Simulation summary

Ca3SrTa2O9 in P-3m1 / DFT (PBEsol) / calculated E$_{gap}$: 3.18 eV
ScInO3 in Pmn21 / r²SCANh / calculated E$_{gap}$: 3.82 eV
La$_{2}$Pt$_{2}$CuAuZn$_{4}$ in P$\bar{4}$m2, tetragonal / mBEEF / calculated E$_{gap}$: 0.00 eV
Mn$_{5}$Ni in P$\bar{6}$2m, hexagonal / HSE06 hybrid DFT / calculated E$_{gap}$: 0.00 eV
LaMnIn$_{5}$ in P4/mmm, tetragonal, (100) in-plane biaxial strain of +1% / DFT (PBEsol) / calculated E$_{gap}$: 0.00 eV
Rb$_{2}$I$_{3}$BrF$_{2}$ in Pmm2, orthorhombic / DFT (PBEsol) / calculated E$_{gap}$: 0.92 eV
orthorhombic perovskite potassium niobate / HSE06 hybrid DFT (remark: doubtful: a reported test of magnetic order or of stability may not show what is said of it) / calculated E$_{gap}$: 3.58 eV
CuAgAl$_{2}$Te$_{4}$ in P1, triclinic, (001) in-plane biaxial strain of +2% / HSE06 hybrid DFT / calculated E$_{gap}$: 0.78 eV
LuAgO$_{2}$ in P6$_{3}$/mmc, hexagonal, +1.12% shear deformation between [0001] and [1$\bar{1}$00] / DD-RSH-CAM / calculated E$_{gap}$: 4.32 eV
Zr$_{3}$Pd$_{3}$Al$_{2}$Ga in Amm2, orthorhombic, Amm2 ordered phase, 33% dissimilar pairs / OFR2 / calculated E$_{gap}$: 0.00 eV
MoMnIrGe in F$\bar{4}$3m, cubic, +2% [001] uniaxial strain, lateral dimensions fixed / DFT-LDA / calculated E$_{gap}$: 0.00 eV
Pd$_{3}$Ni$_{4}$ in Imm2, orthorhombic, ferromagnetic / HSE06 hybrid DFT / calculated E$_{gap}$: 0.00 eV
C11H24Cl6Ga2Te2 in P-1 / rVV10 / calculated E$_{gap}$: 3.51 eV
NiPt$_{3}$Te$_{4}$ in Fmmm, orthorhombic, (001) in-plane biaxial strain of +3% / HSE06 hybrid DFT / calculated E$_{gap}$: 0.00 eV
ordered Sn$_{0.25}$Ge$_{0.125}$Si$_{0.625}$ in Imm2, orthorhombic / HSE06 hybrid DFT / calculated E$_{gap}$: 0.49 eV
MgInVCl$_{6}$ in P312, trigonal / r2SCAN meta-GGA / calculated E$_{gap}$: 0.00 eV
Pb$_{2}$Mg$_{6}$Se$_{4}$Te$_{3}$S in Fmm2, orthorhombic, (001) in-plane biaxial strain of -3% / HSE06 hybrid DFT / calculated E$_{gap}$: 1.94 eV
Ca$_{3}$Ni$_{8}$Ga in R3m, rhombohedral, at 5 GPa / r2SCAN meta-GGA / calculated E$_{gap}$: 0.00 eV
InGa$_{5}$Te$_{3}$Se$_{3}$ in Cm, monoclinic, (001) in-plane biaxial strain of +0.5% / HSE06+D3(BJ) / calculated E$_{gap}$: 1.69 eV
Tl$_{2}$MgBr$_{2}$Cl$_{2}$ in I4/mmm, tetragonal / optB88-vdW / calculated E$_{gap}$: 3.52 eV
MnAc$_{2}$O$_{4}$ in I4/mmm, tetragonal / r2SCAN meta-GGA / calculated E$_{gap}$: 0.00 eV
Zr$_{2}$V$_{2}$CN$_{3}$ in Cmmm, orthorhombic, using the Ti$_{2}$V$_{2}$CN$_{3}$ cell parameters / PBEsol+DMFT / calculated E$_{gap}$: 0.00 eV
CaSnCl$_{6}$ in P312, trigonal / HSE06 hybrid DFT / calculated E$_{gap}$: 3.95 eV
Hf2ReS3Se3 in Cm, No. 8, ε_biax = +1% in the (001) plane, all other strains zero / r²SCAN+D3(BJ)-ATM / calculated E$_{gap}$: 0.00 eV
HfFe$_{4}$Ag in F$\bar{4}$3m, cubic / optB88-vdW / calculated E$_{gap}$: 0.00 eV
rock-salt ScP in Fm-3m / sX-LDA / calculated E$_{gap}$: 0.00 eV [observed: band gap 1.1 eV]
NiAu$_{4}$ in Immm, orthorhombic, using the PdAu$_{4}$ cell parameters / rVV10 / calculated E$_{gap}$: 0.00 eV
B6NP4As in P3m1, at 5 GPa / DFT-LDA / calculated E$_{gap}$: 0.33 eV
MgVO$_{3}$ in Cmcm, orthorhombic, (010) in-plane biaxial strain of -2% / HSE06 hybrid DFT / calculated E$_{gap}$: 3.96 eV
C$_{13}$H$_{10}$N$_{4}$O$_{5}$ in C2, monoclinic / TASK / calculated E$_{gap}$: 2.35 eV
Ba$_{2}$Al$_{2}$O$_{5}$ in P4/mmm, tetragonal, using the Ba$_{2}$Sc$_{2}$O$_{5}$ cell parameters / r2SCAN meta-GGA / calculated E$_{gap}$: 1.32 eV
TiMo$_{3}$SSe$_{7}$ in Cm, monoclinic, at 2 GPa / GFN1-xTB (tight binding) / calculated E$_{gap}$: 0.00 eV